SrPb₂TeSe₂ (space group Imm2); DFT-r2SCAN; enthalpy of mixing ΔH_mix from the Immm end members SrPb₂Te₃ and SrPb₂Se₃ 16.17 meV per atom
SrPb₂Te₂Se (space group Immm); DFT (LDA) (remark: doubtful: it includes the strain energy of another functional's geometry); enthalpy of mixing ΔH_mix from the Immm end members SrPb₂Te₃ and SrPb₂Se₃ 13.02 meV per atom